Na3SmBr6 (R-3, no. 148), (11-20)-oriented surface, film 7.4 angstroms in thickness by GGA-PBEsol → density of states within about 0.2 eV of the Fermi energy 0.846 states/eV per atom, spin polarization near E_F 99.34 %, maximum local spin moment 5.222 Bohr magnetons
YbPdPb (P-62m, no. 189), (10-10)-oriented surface, film 20.3 angstroms in thickness by BEEF-vdW (remark: doubtful) → density of states within about 0.2 eV of the Fermi energy 0.500 states/eV per atom
PrCd2 (P6/mmm) by GGA-PBEsol → density of states within about 0.2 eV of the Fermi energy 2.034 states/eV per atom, mean Fermi velocity ⟨v_F⟩ 1.378 10⁵ m/s, spin polarization near E_F 79.24 %, maximum local spin moment 2.305 Bohr magnetons
L21 ScNi2Ga, (110)-oriented surface, film 4.2 angstroms in thickness by r²SCAN → density of states within about 0.2 eV of the Fermi energy 0.614 states/eV per atom
CaCuO2 (Cmmm, no. 65), (110)-oriented surface, film 8.1 angstroms in thickness by HISS → density of states within about 0.2 eV of the Fermi energy 0.154 states/eV per atom
ZrRhAu (I4mm, no. 107) by GGA-PBEsol → density of states within about 0.2 eV of the Fermi energy 0.649 states/eV per atom, mean Fermi velocity ⟨v_F⟩ 2.962 10⁵ m/s, elastic constant C11 193.7 GPa, elastic constant C12 208.1 GPa, elastic constant C13 134.2 GPa, elastic constant C33 263.6 GPa
Ba2RhNi2 (R-3m, no. 166), (11-20)-oriented surface, film 8.5 angstroms in thickness by v2-sregTM → density of states within about 0.2 eV of the Fermi energy 1.091 states/eV per atom
Pd (Fm-3m, no. 225), (111)-oriented surface, film 8.9 angstroms in thickness by GGA-PBEsol → density of states within about 0.2 eV of the Fermi energy 2.353 states/eV per atom
CoPt2Ni, (100) surface slab, film thickness ca. 9 Å, Miller indices {110} referred to the underlying tetragonal lattice by GGA-PBEsol → density of states within about 0.2 eV of the Fermi energy 1.337 states/eV per atom, spin polarization near E_F -60.78 %, maximum local spin moment 2.038 Bohr magnetons
Cs3Te2Se2 (P-1, no. 2) by HSE → density of states within about 0.2 eV of the Fermi energy 0.083 states/eV per atom
PtCu4Ga (P-3m1), (11-20) surface, 4.1 Å film by r²SCAN (remark: doubtful: the k-mesh, or the interpolation on it, may be too coarse) → density of states within about 0.2 eV of the Fermi energy 0.507 states/eV per atom
PdAg4Zn5 (P4/mmm, no. 123) by HSE → density of states within about 0.2 eV of the Fermi energy 0.237 states/eV per atom
LaIr2GaGe (P4/nmm), (100) surface, 12.6 Å film by HISS → density of states within about 0.2 eV of the Fermi energy 0.388 states/eV per atom
Zr3TiRh4 (P4/mmm), (110) surface, 11.0 Å film by TM → density of states within about 0.2 eV of the Fermi energy 0.893 states/eV per atom
UPS (P4/nmm, no. 129), (100)-oriented surface, film 3.7 angstroms in thickness by r²SCAN → density of states within about 0.2 eV of the Fermi energy 0.724 states/eV per atom, spin polarization near E_F 92.56 %, maximum local spin moment 2.438 Bohr magnetons
Ni2AuSn2 (P3m1, no. 156), (11-20)-oriented surface, film 4.3 angstroms in thickness by HSE → density of states within about 0.2 eV of the Fermi energy 0.490 states/eV per atom
Sc8Te (P-62m) by GGA-PBEsol → density of states within about 0.2 eV of the Fermi energy 1.148 states/eV per atom
Ti2Ta5 (I4/mmm, no. 139), (100)-oriented surface, film 8.2 angstroms in thickness by r²SCAN → density of states within about 0.2 eV of the Fermi energy 1.114 states/eV per atom
LaPdBi2, (101) surface slab, ~8 Å thick, indexed on the ordered crystal's axes, outermost Bi replaced by Pb by GGA-PBEsol → density of states within about 0.2 eV of the Fermi energy 0.499 states/eV per atom
ScRhGe (Pnma, no. 62), (010)-oriented surface, film 8.2 angstroms in thickness by GGA-PBEsol → density of states within about 0.2 eV of the Fermi energy 0.670 states/eV per atom
TiTaAl, (10-10) surface slab, ≈8 Å thick, Al → In substitution at the outermost Al sites by HSE → density of states within about 0.2 eV of the Fermi energy 0.495 states/eV per atom
La2BiTe (I41/amd, no. 141), (110)-oriented surface, film 9.2 angstroms in thickness by optPBE-vdW → density of states within about 0.2 eV of the Fermi energy 0.707 states/eV per atom
ScHfIrCo (F-43m, no. 216) by DFT-LDA → density of states within about 0.2 eV of the Fermi energy 0.752 states/eV per atom, mean Fermi velocity ⟨v_F⟩ 3.644 10⁵ m/s, spin polarization near E_F -7.87 %, maximum local spin moment 0.610 Bohr magnetons
YScCu2Ga2 (P-3m1, no. 164), (11-20)-oriented surface, film 6.4 angstroms in thickness by GGA-PBEsol → density of states within about 0.2 eV of the Fermi energy 0.948 states/eV per atom
Cr2WMoN4 (P-6m2, no. 187) by r²SCAN → density of states within about 0.2 eV of the Fermi energy 0.523 states/eV per atom, shear modulus (VRH average) 232.9 GPa, Hill-averaged Young's modulus 575.7 GPa, elastic constant C11 638.8 GPa, elastic constant C12 206.2 GPa, elastic constant C13 204.2 GPa
CaNbIr2Al (I-4m2, no. 119), (100)-oriented surface, film 4.1 angstroms in thickness by r²SCAN → density of states within about 0.2 eV of the Fermi energy 0.739 states/eV per atom
Zr2InN, (11-20) film, about 10 Å thick (on the ordered crystal's own axes), with Bi for the outermost In by GGA-PBEsol → density of states within about 0.2 eV of the Fermi energy 0.503 states/eV per atom
MgPdGa (Pnma, no. 62), (010)-oriented surface, film 8.3 angstroms in thickness by GGA-PBEsol (remark: doubtful) → density of states within about 0.2 eV of the Fermi energy 0.332 states/eV per atom
Y2TeSe (P63/mmc, no. 194) by HSE → density of states within about 0.2 eV of the Fermi energy 0.233 states/eV per atom
VGaO2, (11-20) surface slab, ~8 Å thick, indexed on the ordered crystal's axes, outermost Ga replaced by Al by GGA-PBEsol → density of states within about 0.2 eV of the Fermi energy 0.268 states/eV per atom
RhPt8Pd2 (C2/m, no. 12), (100)-oriented surface, film 20.3 angstroms in thickness by DFT-LDA → density of states within about 0.2 eV of the Fermi energy 1.834 states/eV per atom
ScZrN2 (P4/mmm, no. 123) by r2SCAN+SOC → density of states within about 0.2 eV of the Fermi energy 0.220 states/eV per atom, mean Fermi velocity ⟨v_F⟩ 8.970 10⁵ m/s